Computed values

Task: estimate the B3LYP-D4/C-PCM result for the intermediate in the aqueous oxidation of the Ge-Sn bond of Ge(OH)3-SnH3 (a cluster model of GeSn) by peracetic acid (3 further explicit waters, etchant at 1 mol/L, multistep oxidation; at this point: adduct).
Answer: length of the Ge–Sn bond to the leaving group 2.638 Å

Q: What does B3LYP-D4/C-PCM give for the fourth transition state in the aqueous oxidation of the Ge-Sn bond of GeF3-SnH3 (a cluster model of GeSn) by H2O2 (3 further explicit waters, etchant at 1 mol/L, multistep oxidation; at this point: Ge-O forms and O-O breaks)?
A: The length of the Ge–Sn bond to the leaving group is 4.599 Å, the modulus of the imaginary frequency ωi is 474 cm⁻¹, the Ge···O distance for the bond being formed is 2.289 Å and the angle between the incoming and leaving groups at the reaction center is 33 deg.